Calculated properties

Crystal, Symmetry, Theory, Remark, ΔE_mix vs. P63/mmc SrMg2 and P63/mmc CaMg2 [meV/atom]
SrCaMg4, P63mc, r²SCAN, doubtful: it includes the strain energy of another functional's geometry, 3.027